DFT results

formula	symmetry	case	method	remark	result
rhombohedral ordered Mg3As1.5P0.5	R-3m, rhombohedral	-	DFT (PBE)	doubtful: it includes the strain energy of another functional's geometry	energy of mixing from Mg3P2 and Mg3As2 in the Pn-3m structure 1.101 meV/atom
rhombohedral NbHfC2(10-10) surface	R-3m, rhombohedral	d_slab = 3.7 Å	DFT (PBE)	-	work function 3.26 eV
monoclinic Ta5ZrC6(100) surface	C2/m, monoclinic	d_slab = 9.6 Å	DFT (PBE)	-	mean distance to the nearest neighbour 2.182 Å; distance between the film's outermost nuclei 8.042 Å; shortest distance between two atoms 2.111 Å
hexagonal AuScGe(11-20) surface	P63mc, hexagonal	d_slab = 4.3 Å	rev-vdW-DF2	doubtful: the cells may differ in a second way, such as a distortion that only some of them made, so their differences needn't come from the stated change	work function 4.51 eV
trigonal Ga2In4As5Sb	P3m1, trigonal	neutral antimony antisite on the gallium site (Sb_Ga) (next to 4 As), 36-atom supercell, referenced to the pure elements	PET-OMat-S (machine-learned potential)	-	defect formation energy 1.21 eV
tetragonal SnCuS2	P4mm, tetragonal	-	rev-vdW-DF2	-	volume 20.2 Å³/atom
monoclinic ScYSiO5	C2, monoclinic	neutral yttrium interstitial (Y_i), supercell size: 32 atoms	HSE06+D3(BJ)-ATM	-	computed widest gap near the Fermi level 4.606 eV; computed gap between filled and empty levels 0.862 eV; net spin moment of the cell 1 μB; largest spin moment on one atom 0.428 μB
hexagonal VGaC2(10-10) surface	P63mc, hexagonal	d_slab = 8.6 Å	DFT (PBE)	-	surface energy 1.61 J/m2